DFT results

Ca<sub>3</sub>Ge<sub>2</sub>Ni<sub>6</sub> (Im-3m) was studied in r2SCAN meta-GGA, where its nearest neighbours (Ni–Ge) equals 2.42 Å and its nearest neighbours (Ca–Ni) equals 2.83 Å.
Within r2SCAN+rVV10, K<sub>4</sub>Np<sub>3</sub>PuS<sub>8</sub> (R-3m) is found to have a volume of 27 Å³ per atom.
Cs<sub>4</sub>PoS (P4/mmm) was studied in r2SCAN shifted to the HSE06 gap+SOC, where its calculated onset above band gap equals 0.33 eV, its onset of direct absorption at 10 per μm equals 2.78 eV, its direct absorption at 589 nm equals 0.61 per μm and its efficiency of an ideal solar cell 0.5 μm thick by direct absorption equals 17.6 %.
AlC3NH8Cl2 (P-1) was studied in r2SCAN+rVV10, where its elastic constant (C24) equals -0.6 GPa, its elastic constant (C25) equals 0.1 GPa, its elastic constant (C26) equals 0.2 GPa, its elastic constant (C34) equals 0.8 GPa, its elastic constant (C35) equals -0.6 GPa and its elastic constant (C36) equals 0.7 GPa.
BaPtRhO6 (P312) was studied in r2SCAN meta-GGA, where its nearest neighbours (Rh–O) equals 1.95 Å, its nearest neighbours (Pt–O) equals 1.98 Å and its nearest neighbours (Ba–O) equals 2.67 Å.
Within r2SCAN+rVV10, NpBr4F (I4/m) is found to have a mean Bader charge (Np) of 2.32 e, a mean Bader charge (Br) of -0.40 e and a mean Bader charge (F) of -0.73 e.
Within r2SCAN meta-GGA, AuRh<sub>4</sub>Y<sub>5</sub> (P4/mmm) is found to have a colour CIELAB (L*) of 72, a colour CIELAB (a*) of 14, a colour CIELAB (b*) of 12 and a colour CIELAB (C*) of 19.
Within r2SCAN meta-GGA, HfAuZn11 (C2/m) is found to have a mean Bader charge (Hf) of 1.49 e, a mean Bader charge (Au) of -1.09 e and a mean Bader charge (Zn) of -0.04 e.
Within r2SCAN meta-GGA, CoPt<sub>2</sub>Sc<sub>3</sub> (Cmmm) is found to have a mean Bader charge (Sc) of 1.60 e, a mean Bader charge (Co) of -1.13 e and a mean Bader charge (Pt) of -1.84 e.
CoHf<sub>2</sub>Ni (Amm2) was studied in r2SCAN meta-GGA, where its bulk modulus equals 157 GPa.
Am<sub>2</sub>Ce<sub>3</sub>O<sub>10</sub> (C2/m) was studied in r2SCAN meta-GGA, where its mean Bader charge (Ce) equals 2.40 e, its mean Bader charge (Am) equals 2.40 e and its mean Bader charge (O) equals -1.20 e.
Au<sub>2</sub>NiPt<sub>8</sub> (C2/m) was studied in r2SCAN meta-GGA, where its resistivity times mean free path along worst axis equals 16.9 ×10⁻¹⁶ Ω m² and its spin polarisation of current equals 21 %.
Within r2SCAN meta-GGA, Au<sub>2</sub>In<sub>4</sub>Sr (Cmmm) is found to have a permittivity at 633 nm (ε1) of -22 and a permittivity at 633 nm (ε2) of 24.
Ge<sub>2</sub>IrMg<sub>4</sub>Pt (P-6m2) was studied in r2SCAN meta-GGA, where its mean Bader charge (Mg) equals 1.56 e, its mean Bader charge (Ir) equals -3.05 e, its mean Bader charge (Pt) equals -2.65 e and its mean Bader charge (Ge) equals -0.28 e.
AuGaPt (Imm2) was studied in r2SCAN meta-GGA, where its states at the Fermi level equals 0.34 per eV per atom.
Within r2SCAN meta-GGA, the Mössbauer hyperfine parameters of 119Sn in Pt<sub>2</sub>SnSr<sub>2</sub> (C2/c) is found to have an isomer shift against CaSnO3 or SnO2 (Sn) of 1.75 mm/s, a quadrupole splitting (Sn) of -0.20 mm/s, a field gradient Vzz (Sn) of 2.29 ×10²¹ V/m² and a field gradient's asymmetry (Sn) of 0.52.
LiPaS<sub>3</sub>Tl (Cmcm) was studied in r2SCAN shifted to the HSE06 gap, where its refractive index at long wavelengths equals 2.31, its electronic permittivity equals 5.35, its refractive index at 589 nm equals 2.44, its birefringence at long wavelengths equals 0.114, its birefringence at 589 nm equals 0.139 and its onset of direct absorption at 1 per μm equals 2.35 eV.
MoO<sub>12</sub>Se<sub>3</sub>Y<sub>2</sub> (P-1) was studied in r2SCAN meta-GGA, where its bulk modulus equals 82 GPa.
Within r2SCAN meta-GGA, CaNi2SiP (I4mm) is found to have a wavelength (dip in reflectance) of 540 nm and a reflectance (dip in reflectance) of 31 %.
CuGe<sub>2</sub>IrLa (I-4m2) was studied in r2SCAN meta-GGA, where its interband ε2 (3 eV) equals 10 and its interband ε2 (5 eV) equals 9.1.
F<sub>6</sub>MgNiTl<sub>2</sub> (Fm-3m) was studied in r2SCAN+U, where its volume equals 14 Å³ per atom.
The 121Sb Mössbauer spectrum of Ti10GaSb5 (I422) was studied in r2SCAN meta-GGA, where its mean isomer shift against InSb equals 2.30 mm/s.
Cl<sub>3</sub>La<sub>3</sub>O<sub>6</sub>Te (P6<sub>3</sub>/m) was studied in r2SCAN meta-GGA, where its electrons per atom (filled shells, Te 5p) equals 1.3, its band centre from the valence band top (filled shells, Te 5p) equals -4.87 eV, its electrons per atom (filled shells, Cl 3p) equals 5.4, its band centre from the valence band top (filled shells, Cl 3p) equals -1.56 eV, its electrons per atom (filled shells, O 2p) equals 4.8 and its band centre from the valence band top (filled shells, O 2p) equals -1.83 eV.
AgBa<sub>4</sub>I<sub>2</sub>Tl (P2/m) was studied in r2SCAN+rVV10, where its electrons per atom (filled shells, Tl 6p) equals 3.4, its band centre from the Fermi level (filled shells, Tl 6p) equals -0.55 eV, its electrons per atom (filled shells, I 5p) equals 5.7 and its band centre from the Fermi level (filled shells, I 5p) equals -4.99 eV.